{"compound": "HfBe5", "space_group": "P6/mmm", "method": "r2SCAN", "mean vibrational wavenumber of the Hf sublattice [cm-1]": 127, "mean vibrational wavenumber of the Be sublattice [cm-1]": 517}
{"compound": "BaSr2CuF8", "space_group": "P-1", "method": "r2SCAN", "mean vibrational wavenumber of the Ba sublattice [cm-1]": 113, "mean vibrational wavenumber of the Sr sublattice [cm-1]": 141, "mean vibrational wavenumber of the Cu sublattice [cm-1]": 205, "mean vibrational wavenumber of the F sublattice [cm-1]": 252}